DD-PBE0 on HSE06 geometries predicts that a K(Ga) center in monoclinic gallium oxide (charge -1, spin 1/2, on the Ga site with 6 O at a mean 2.00 Å, about C1 symmetry, nucleus: Ga with 4 O at 1.81 to 1.91 Å, 1.91 Å from the atom with the most spin) (remark: this charge is never the stable one; the isotropic part lacks core polarization) has an isotropic ⁶⁹Ga hyperfine coupling a of -69.9 MHz and an axial ⁶⁹Ga hyperfine coupling b (A∥ = a + 2b) of 1.59 MHz.

r2SCAN on HSE06 geometries gives the (V(P) + H(i)) complex in zinc-blende gallium phosphide (charge -1, spin 1/2, about Cs symmetry, nucleus: Ga with 1 H at 2.29 Å and 3 P at 2.39 to 2.40 Å, with the most spin) (remark: the isotropic part lacks core polarization; in a test radical the isotropic part was over 25% off the all-electron value) an isotropic ⁶⁹Ga hyperfine coupling a of 2301 MHz and an axial ⁶⁹Ga hyperfine coupling b (A∥ = a + 2b) of 73.8 MHz.

HSE06 predicts that the (Fe(Ga) + Si(Ga)) complex in alpha-gallium nitride (charge +1, spin 5/2, about C1 symmetry, nucleus: Ga with 4 N at 1.93 to 2.01 Å, 3.15 Å from the atom with the most spin) (remark: the isotropic part lacks core polarization) has an isotropic ⁶⁹Ga hyperfine coupling a of 7.21 MHz and an axial ⁶⁹Ga hyperfine coupling b (A∥ = a + 2b) of 0.98 MHz.

DD-PBE0 on HSE06 geometries predicts that a Co(Ga) center in zinc-blende gallium arsenide (F-43m) (charge -1, spin 3/2, about Td symmetry, nucleus: Ga with 4 As at 2.43 to 2.46 Å, 3.98 Å from the atom with the most spin, mean of 12 alike) (remark: the isotropic part lacks core polarization) has an isotropic ⁶⁹Ga hyperfine coupling a of 13.6 MHz and an axial ⁶⁹Ga hyperfine coupling b (A∥ = a + 2b) of 0.91 MHz.

DD-PBE0 on HSE06 geometries predicts that the (Ga(Al) + Ga(Al)) complex in α-alumina (R-3c) (charge -1, spin 1/2, about C1 symmetry, nucleus: Ga with 4 O at 1.98 to 2.27 Å, part of the defect and with the most spin) (remark: this charge is never the stable one; the isotropic part lacks core polarization) has an isotropic ⁶⁹Ga hyperfine coupling a of 9332 MHz and an axial ⁶⁹Ga hyperfine coupling b (A∥ = a + 2b) of 4.20 MHz.